Simulation summary

When Y3Si5/Si(111), with segregated W is calculated with r2SCAN, the interface energy is 0.91 J/m².